Computed values

Task: estimate the HSE06-D3(BJ)//r2SCAN+rVV10 result for the reaction AlCl3(g) → AlCl2* + Cl* (dissociative adsorption; AlCl2 goes to the C atom and Cl to the Si atom) at two bonded surface atoms (bare Si and bare C) on 4H-SiC(11$\bar{2}$0) slab with the remaining surface sites capped by H atoms (computational cell spanning 1.07 nm^2) (remark: its k-points omit Γ, so the gap may be too wide).
Answer: calculated band gap of the thin slab before the reaction step (surface states included) 2.69 eV, pre-reaction HOMO level of the slab relative to E$_{vac}$ -5.43 eV, vacuum-aligned lowest empty level of the slab before the surface reaction -2.74 eV and calculated HOMO–LUMO gap of the thin slab with adsorbed reaction products (including surface states) 4.47 eV

Task: estimate the HSE06-D3(BJ)//r2SCAN+rVV10 result for the etch step (*Si)3SiCl + HF(g) → (*Si)2SiClF + *SiH (HF breaking the Si-Si back bond) on Si(111) surface with each topmost Si atom bonded to one H atom (lateral cell size: 1.15 nm²) (remark: its k-points omit Γ, so the gap may be too wide; other bonds change too).
Answer: calculated HOMO–LUMO gap of the thin slab with the reaction products adsorbed, including surface states 1.92 eV

Task: estimate the HSE06-D3(BJ)//r2SCAN+rVV10 result for the etch step (*Ge)(*GeH)2Ge• + CHF3(g) → (*Ge)(*GeH)2GeF + CHF2(g) (the dangling bond taking F from CHF3) on Ge(110) surface with each topmost Ge atom bonded to one H atom (lateral cell size: 1.36 nm²) (remark: its k-points omit Γ, so the gap may be too wide).
Answer: calculated initial thin-slab band gap including surface states 1.14 eV, E$_{HOMO}$ (slab, before reaction, vs. vacuum) -5.04 eV, LUMO level of the slab before the etch step (E$_{vac}$ = 0) -3.90 eV, calculated energy gap E$_g$ of the thin slab with its surface states at the transition state 1.19 eV, calculated electronic gap of the thin product slab (surface states included, no gas-phase products present) 2.48 eV and position of the slab's highest occupied electronic level after the step and loss of any gaseous product (vacuum level set to zero) -5.36 eV

Q: What does HSE06-D3(BJ)//r2SCAN+rVV10 give for the reaction O-H* + MoO2Cl2 → O-MoO2Cl* + HCl (first ligand exchange) on hydroxylated monoclinic HfO$_2$ ($\bar{1}$11) with terminal OH, bridging OH and H$_2$O densities of 2.3, 2.3 and 2.3 nm⁻² respectively (computational cell spanning 1.31 nm^2) (remark: other bonds change too)?
A: The calculated final-state band gap E$_g$ of the thin slab (with surface states, without any gas-phase product) is 3.81 eV, the ε$_{HOMO}$ of the product slab relative to the vacuum level after removal of any volatile product is -7.69 eV and the lowest unoccupied eigenvalue of the final-state slab (E$_{vac}$ = 0, any gas-phase product removed) is -3.88 eV.